{"formula": "non-crystalline InGaZnO₄ formed by cooling at 3 kelvin per picosecond", "case": "O atom (neighbours Ga at 1.80 Å (which has 4 O), Zn at 1.92 Å (4 O), In at 2.09 Å (6 O)), melt-quench model no. 2, without defects", "xc": "LAK ΔSCF on r²SCAN geometries", "remark": "not checked against measurements; a learned potential made the glass", "O 1s core-level binding energy shift relative to the O average in the defect-free film [eV]": -0.10}